Calculated properties

We ran DFT-HSE06 on a neutral C interstitial in Ta3Nb2TiC6 (P1) (24-atom cell) and found that its density of electronic states g(E) within roughly 0.4 eV on either side of the Fermi level is 0.250 states/eV per atom. When a neutral nickel vacancy in AlNiIrY<sub>2</sub> (#44) (30-atom cell) is calculated with DFT-HSE06, the density of electronic states g(E) within roughly 0.4 eV on either side of the Fermi level is 0.551 states/eV per atom. When CuURbS<sub>3</sub> (#63) is calculated with DFT-r2SCAN, the density of electronic states g(E) within roughly 0.4 eV on either side of the Fermi level is 0.325 states/eV per atom, the spin polarisation in the vicinity of the Fermi level is 99.99 % and the maximum local spin moment is 1.936 μ_B. We ran DFT-PBEsol on niobium on the tantalum site in WC-type TaN (25% Nb) and found that its density of electronic states g(E) within roughly 0.4 eV on either side of the Fermi level is 0.090 states/eV per atom. When Co<sub>3</sub>IrSc<sub>2</sub> (#166) is calculated with optPBE-vdW, the density of electronic states g(E) within roughly 0.4 eV on either side of the Fermi level is 1.306 states/eV per atom. We ran DFT-PBEsol on Cd substituting for Nb (site 3 of 3) in BaNb7O9 (P4/mmm) (7.14% Cd) and found that its density of electronic states g(E) within roughly 0.4 eV on either side of the Fermi level is 0.310 states/eV per atom. When TiCoIr (Imma) is calculated with vdW-DF2, the density of electronic states g(E) within roughly 0.4 eV on either side of the Fermi level is 1.406 states/eV per atom. When silicon on the gallium site (site 1 of 3) in ordered In<sub>0.25</sub>Ga<sub>0.75</sub>As<sub>0.75</sub>Sb<sub>0.25</sub> (#160) (1 in 12) is calculated with DFT-PBEsol, the density of electronic states g(E) within roughly 0.4 eV on either side of the Fermi level is 0.170 states/eV per atom. When chromium on the vanadium site in GaV<sub>2</sub>C MAX phase (1 in 16) is calculated with DFT-HSE06, the density of electronic states g(E) within roughly 0.4 eV on either side of the Fermi level is 0.417 states/eV per atom. When tungsten on the vanadium site in VTa<sub>5</sub>CN<sub>5</sub> (#156) (1 in 4) is calculated with DFT-HSE06, the density of electronic states g(E) within roughly 0.4 eV on either side of the Fermi level is 0.169 states/eV per atom. When a neutral Ca-on-La antisite in CaLa2CoBi (P4/mmm) (30-atom cell) is calculated with HSE12, the density of electronic states g(E) within roughly 0.4 eV on either side of the Fermi level is 0.435 states/eV per atom. We ran DFT-PBEsol on a neutral carbon interstitial in TiZr<sub>3</sub>Hf<sub>3</sub>N<sub>8</sub> (#166) (60-atom cell) and found that its density of electronic states g(E) within roughly 0.4 eV on either side of the Fermi level is 0.210 states/eV per atom. We ran DFT-r2SCAN on a neutral silicon vacancy (site 3 of 3) in Pt<sub>3</sub>RhZr<sub>2</sub>Si<sub>4</sub> (#115) (40-atom cell) and found that its density of electronic states g(E) within roughly 0.4 eV on either side of the Fermi level is 0.324 states/eV per atom. When Ta substituting for Y in Y2Pt3Cu (P63/mmc) (1 in 12) is calculated with HSEsol, the density of electronic states g(E) within roughly 0.4 eV on either side of the Fermi level is 0.363 states/eV per atom. When calcium on the strontium site (next to 12 Rh and 6 Zn) in Zn<sub>5</sub>Rh<sub>5</sub>Sr<sub>2</sub> (#47) (1 in 4) is calculated with DFT-HSE06, the density of electronic states g(E) within roughly 0.4 eV on either side of the Fermi level is 0.351 states/eV per atom. We ran HSEsol on a neutral gallium vacancy (site 1 of 4) in Ga<sub>4</sub>N<sub>3</sub>As (#31) (32-atom cell) and found that its density of electronic states g(E) within roughly 0.4 eV on either side of the Fermi level is 0.186 states/eV per atom.